DFT results

| Formula | Space group | Theory | Remark | Result |
|---|---|---|---|---|
| Cs2KNiF6 | Fm-3m | r2SCAN meta-GGA | - | F<sub>2</sub> release energy 4.49 eV per molecule; first-step weight loss due to F<sub>2</sub> release 4.0 % |
| RbPd<sub>2</sub>F<sub>5</sub> | Imma | r2SCAN meta-GGA | - | F<sub>2</sub> release energy 4.23 eV per molecule; first-step weight loss due to F<sub>2</sub> release 9.7 % |
| KCoF<sub>4</sub> | Pnma | r²SCAN+U | the crystal is unstable | F<sub>2</sub> release energy 3.48 eV per molecule |
| KPdF6 | R-3 | r2SCAN meta-GGA | - | F<sub>2</sub> release energy 0.73 eV per molecule; first-step weight loss due to F<sub>2</sub> release 7.3 % |
| NaCrF<sub>6</sub> | R-3 | r²SCAN+U | - | F<sub>2</sub> release energy 1.32 eV per molecule; first-step weight loss due to F<sub>2</sub> release 10.1 % |
| LiCrF<sub>5</sub> | C2/c | r²SCAN+U | - | F<sub>2</sub> release energy 1.71 eV per molecule; first-step weight loss due to F<sub>2</sub> release 6.2 % |
| Cs<sub>2</sub>CuF<sub>6</sub> | I4/mmm | r2SCAN meta-GGA | - | F<sub>2</sub> release energy 0.85 eV per molecule; first-step weight loss due to F<sub>2</sub> release 4.3 % |
| CsAgF6 | R-3 | r2SCAN meta-GGA | - | F<sub>2</sub> release energy 0.65 eV per molecule; first-step weight loss due to F<sub>2</sub> release 10.7 % |
| ZnPdF6 | R-3 | r2SCAN meta-GGA | - | F<sub>2</sub> release energy 3.02 eV per molecule; first-step weight loss due to F<sub>2</sub> release 6.6 % |
| MgRhF<sub>6</sub> | R-3 | r2SCAN meta-GGA | - | F<sub>2</sub> release energy 2.69 eV per molecule; first-step weight loss due to F<sub>2</sub> release 7.9 % |
| K<sub>2</sub>AgF<sub>6</sub> | C2/m | r2SCAN meta-GGA | - | F<sub>2</sub> release energy 1.40 eV per molecule; first-step weight loss due to F<sub>2</sub> release 6.3 % |
| BaAgF<sub>6</sub> | P-1 | r²SCAN+rVV10 | - | F<sub>2</sub> release energy 1.16 eV per molecule; first-step weight loss due to F<sub>2</sub> release 5.3 % |
| Mn5Sb2F30 | P-1 | r²SCAN+U | - | F<sub>2</sub> release energy 2.15 eV per molecule; first-step weight loss due to F<sub>2</sub> release 8.7 % |